Calculated properties

At the HSE06 level, the (110) surface of GeSiC (I41md) (7.1 Å film) (remark: doubtful: it includes the strain energy of another functional's geometry) shows a surface energy of 1.26 J/m2.